When As$_{4}$BGaRb$_{6}$ (C2, #5) is calculated with HSE06, the theoretical E$_{g}$^dir is 1.962 eV.